DFT results

According to rVV10, a two-dimensional structure of Bi4SbScTe9 (Cm, No. 8) (1L nanosheet) has a calculated direct gap Eg,dir of 1.206 eV.